{"compound": "cubic Y2O3", "space_group": "#206", "system": "substitutional Si impurity at the Y site complexed with a substitutional N impurity at the O site, q = +2, point group C1", "method": "PBEsol at r2SCAN's lattice", "interatomic distance d_Si–O from the defect Si, averaged over 3 adjacent O atoms [Å]": 1.691, "d(N–O) at the defect [Å]": 1.571}